DFT results

ordered Y3Ta0.5Nb0.5O7 [C2/m, #12], V_O^{×} (site 1 of 5), vs. pure elements, 44 atoms/cell
functional: MACE-MPA-0 (machine-learned potential)
defect formation enthalpy ΔH_f: 5.09 eV

Cu7Al [R-3m], (11-20) surface, 5.2 Å film
functional: HSE06
calculated band gap: 0.00 eV

Ba3ZrRu2O9 [P63/mmc, #194]
functional: PBEsol
average DOS within approximately ±0.4 eV of the Fermi level: 0.473 states/eV per atom

SbS2, Bi_S (next to 1 Sb) in a sheet, 1 in every 20 substituted
functional: PBEsol
M_tot per cell: 0.999 μ_B
maximum spin magnetic moment on a single atom: 0.181 μ_B

PtAuCuIn [I-4m2, #119], (100) slab, 8.0 Å slab
functional: r2SCAN
E_surf: 1.26 J m-2

Ag2Te2Se [C2/m], (010) surface, 8.2 Å film
functional: r2SCAN
calculated band gap: 0.00 eV

TaVRh6 [P4/mmm, #123], Ti_Ta, 1 in every 4 substituted
functional: r2SCAN+D3(BJ)-ATM
average DOS within approximately ±0.4 eV of the Fermi level: 0.606 states/eV per atom

Na2UI6 [R-3, #148]
functional: HSEsol
magnetization M: 0.22 μB per atom

Ba2Mg2AsPH2 [P31m]
functional: PET-MAD-S 1.6 (machine-learned potential)
mean atomic volume: 22.0 Å3/atom

TaNb2Si6 [C222, #21]
functional: PET-OMat-S (machine-learned potential)
lowest ω_opt(Γ) (< 0 if imaginary): 125.5 cm⁻¹

Zr2TiRuN4 [P21/m, #11]
functional: PBEsol
average DOS within approximately ±0.4 eV of the Fermi level: 0.266 states/eV per atom
Voigt–Reuss–Hill shear modulus: 157.5 GPa
Young's modulus E in the Hill approximation: 399.1 GPa
ν (Hill average): 0.267
longitudinal wave speed c_L in a polycrystal: 8.058 km/s
transverse elastic wave velocity in the polycrystal: 4.541 km/s

In2Ga2AlSb5 [I-4m2], (100) surface, 8.9 Å film
functional: WC
calculated smallest direct gap: 0.674 eV